DFT results

compound & system & theory & remark & result \\
\hline
fcc Rh(111)/TiN(001)/fcc Rh(111) junction with 6 atomic layers of rock-salt TiN & stack listed bottom to top, 16:11:16 surface unit cells, maximum strain 1.6%, twist between close-packed rows of successive crystals 4° then 4°, leads twinned & r²SCAN + Landauer transport & this method missed its lab check on sharp joins of pure metals; an idealized interface; its magnetic state is unsure; it has moments that may be an artifact & specific resistance of one spin channel alone (spin up) 8.30 fΩ m²; specific resistance of one spin channel alone (spin down) 8.37 fΩ m² \\
hydroxyl-covered (0001) face of alpha-Al$_{2}$O$_{3}$ with 15.3 bridged OH groups/nm² & band of the O-H stretch of hydrogen-bonded OH bonded to two Al (the highest in wavenumber of 4 such; one mode per cell) at the reacting site before the step O-H* + O-MoF5* → (O)2MoF4* + HF (earlier: MoF6 binds at O-H and loses F as HF), A$_{cell}$ = 1.4 nm² & r²SCAN+rVV10 & such values missed their lab check in r2SCAN+rVV10 & harmonic wavenumber 3826 cm-1; harmonic wavenumber with D in place of H 2787 cm-1 \\
zinc-blende BP & Sb$_{\mathrm{B}}$, q = +1, S = 1/2, n$_{def}$ = 1 × 10²⁰ cm⁻³, no scattering by free electrons or holes & r²SCAN + T-matrix and Boltzmann transport & this method missed its lab check on dopants that give free carriers; leaves out scattering by the defect's spin or reorientation & mean phonon-defect scattering rate from the mass change alone (1.5 THz) 0.54 ns⁻¹; mean phonon-defect scattering rate from the mass change alone (2 THz) 2.1 ns⁻¹; mean phonon-defect scattering rate from the mass change alone (3 THz) 22 ns⁻¹; mean phonon-defect scattering rate from the mass change alone (4 THz) 310 ns⁻¹; mean phonon-defect scattering rate from the mass change alone (6 THz) 120 ns⁻¹; mean phonon-defect scattering rate from the mass change alone (8 THz) 75 ns⁻¹ \\
the gas-phase dissociation Ti(MeCp)Br3 → Ti(MeCp)Br2 + Br & - & PBE0-D3(BJ)//ωB97X-D3(BJ) & not checked against measurements & bond dissociation energy at 0 K 2.96 eV \\
Si(100)-(2×1) with two Cl atoms per dimer, one at each end & C atom (bonded to 2 H and 2 C; one of 2 alike) of intact adsorbed BuNH2, surface concentration Γ = 0.85 nm⁻² & HSE06 ΔSCF on r²SCAN+rVV10 geometries & not checked against measurements & core-level C 1s binding-energy shift (relative to C bonded to 2 H and 2 C in gaseous BuNH2, 1.52 and 1.52 Å from its heavy neighbours) 0.26 eV \\
amorphous In-Ga-Zn oxide (In:Ga:Zn = 1:3:6) & O atom (bonded to 2 In, 1 Ga and 1 Zn; 3.37 Å from the defect) at an O vacancy holding two H (charge 0; as two H on metals; the missing O was bonded to 1 In, 1 Ga and 1 Zn; nearest metals Ga at 2.2 Å, Zn at 2.2 Å, In at 2.3 Å, Zn at 3.3 Å and Zn at 3.5 Å) & HSE06 on r²SCAN geometries & such values missed their lab check; a learned potential made the glass & quadrupole coupling C_Q of ¹⁷O 5.30 MHz \\
isolated neutral Si–Zr atom pair & most stable electronic state found, plus sign indicates excess positive charge on the Zr side & scalar-relativistic r²SCAN & - & dipole moment (0.5 Å apart) 3.82 D; dipole moment (0.6 Å apart) 5.21 D; dipole moment (0.7 Å apart) 5.09 D; dipole moment (0.8 Å apart) 3.98 D; dipole moment (0.9 Å apart) 3.12 D; dipole moment (1 Å apart) 2.76 D \\
fluorinated ($\bar{1}$11)-oriented surface of monoclinic-phase HfO$_{2}$ with fluorine at 18.3 atoms per square nanometre & one impact of a neutral 15 eV Ar atom, incident along the normal, aimed at a point 0.1 Å from the highest Hf atom, on a line that passes 0.54 Å from F 1.8 Å above the top and 0.10 Å from Hf at the top, slab at 0 K, depths below the host's highest atom, negative above it & r²SCAN molecular dynamics & the total energy wasn't well conserved; one trajectory, not a mean & gain in potential energy (at 245.9 fs) 6.26 eV; gain in potential energy (at 287.9 fs) 5.21 eV \\
isolated neutral La–W atom pair & most stable electronic state found, plus sign indicates excess positive charge on the W side & scalar-relativistic r²SCAN & - & dipole moment (0.9 Å apart) 0.94 D; dipole moment (1 Å apart) -0.17 D; dipole moment (1.1 Å apart) -1.61 D; dipole moment (1.2 Å apart) -1.88 D; dipole moment (1.3 Å apart) -1.51 D; dipole moment (1.4 Å apart) -1.45 D \\
amorphous mixed oxide of indium, gallium and zinc in the atomic proportions 10:1:1 & nearest metal to an H on metal at an O vacancy holding two H (charge +2) & r²SCAN ΔSCF & not checked against measurements; a learned potential made the glass & scatter (1σ) of the core-level In 3d binding-energy shift (over 4 sites where that is In) 0.21 eV \\
amorphous Ga-Zn oxide (Ga:Zn = 1:2) & O atom (bonded to 1 Ga and 2 Zn; 3.42 Å from the defect) at interstitial H (charge +1; as a hydroxyl; nearest metals Zn at 2.5 Å, Zn at 2.7 Å, Zn at 2.8 Å, Ga at 2.8 Å and Ga at 3.1 Å) & LAK on r²SCAN geometries & such values missed their lab check; a learned potential made the glass; includes a lasting rearrangement of the glass & quadrupole coupling C_Q of ¹⁷O 4.78 MHz \\
amorphous In-Ga oxide (In:Ga = 1:2) & 12 O atoms (those within 4 Å of the defect) at interstitial H (charge -1; as H on metal; nearest metals In at 1.8 Å, Ga at 1.9 Å, Ga at 3.2 Å, In at 3.3 Å and Ga at 3.7 Å) & r²SCAN & not checked against measurements; a learned potential made the glass; usually not the lowest form at this charge; without the cell's charged background, about 0.2 eV higher per unit of positive charge & mean initial-state O 1s binding-energy shift (relative to the same atoms without the defect) -0.18 eV \\
Sn-doped 3C-SiC (F-43m) with 3.12% of the Si sites substituted (1.5×10²¹ cm⁻³) & periodic charge-neutral doping, pristine r2SCAN lattice constants, SOC not included & LAK on r²SCAN geometries & not checked against measurements & shift of the valence band edge on doping (aligned at the host's cores) 0.030 eV; spectral weight kept by the valence band edge 93 %; share of the valence band edge on Sn 3.5 %; shift of the conduction band edge on doping (aligned at the host's cores) 0.005 eV; spectral weight kept by the conduction band edge 98 %; share of the conduction band edge on Sn 4.3 % \\
amorphous mixed oxide of indium, gallium and zinc in the atomic proportions 2:3:1 & Ga atom (neighbours O at 1.85, 1.88 and 1.91 Å; nearest metal Ga at 3.00 Å; 2.28 Å from the defect) with the most spin in its sphere at an O vacancy holding one H (charge 0; as H on metal; the missing O was bonded to 1 In, 1 Ga and 1 Zn; nearest metals In at 1.9 Å, Zn at 2.1 Å, Ga at 2.3 Å, In at 3.3 Å and In at 3.4 Å) & LAK on r²SCAN geometries & a learned potential made the glass; it may ionize in a larger cell; this form is never the stable one in HSE06 & net s spin on the atom (in its PAW sphere) 0.181 electrons; net p spin on the atom (in its PAW sphere) 0.136 electrons; net d spin on the atom (in its PAW sphere) -0.004 electrons \\
aqueous GeH$_{2}$(SiH$_{3}$)-SiH$_{3}$ + F⁻ reaction (Ge–Si cleavage, SiGe cluster model) & reactants plus 3 explicit H2O, etchant conc. 1 M, direct non-adduct route & PBE0-D3(BJ)/SMD//B3LYP-D4 & this method missed its lab check & Gibbs energy of the reactant complex relative to the separated reactants (25 °C) 36.8 kJ/mol; Gibbs energy of the first transition state relative to the separated reactants (Ge-F forms, Ge-O forms and Ge-Si breaks, 25 °C) 174.1 kJ/mol; Gibbs energy of the intermediate relative to the separated reactants (with the bond broken and a new group on the center, 25 °C) 168.4 kJ/mol; Gibbs energy of the second transition state relative to the separated reactants (H transfer, 25 °C) 168.3 kJ/mol; Gibbs energy of the product complex relative to the separated reactants (25 °C) 74.8 kJ/mol \\
gas-phase dissociation WO(OMe) → WO + OCH3 & - & PBE0-D3(BJ)//ωB97X-D3(BJ) & not checked against measurements; a ground state's spin is unsure & bond dissociation energy at 0 K 4.50 eV \\